With r2SCAN+rVV10, we obtain for tetragonal MgSc2HfTe6 (magnesium scandium hafnium telluride) (I41/amd, no. 141) a V/N of 32 A^3/atom.

With r2SCAN+DMFT at 600 K with a fixed double counting, we obtain for orthorhombic CaLu2Rh2GeSi2 (Cmcm, no. 63) (double counting: fixed, kelvin: 600) a spectral weight on magnetic ions normalised to the total at the poorer edge of the DMFT energy gap, assigned 0 if there is no gap or a broad band sets it of 0.00 %.